First-principles data

1. In₃GaAs₂Bi₂ [#25]: r²SCAN+D4 atomic volume 31 A^3/atom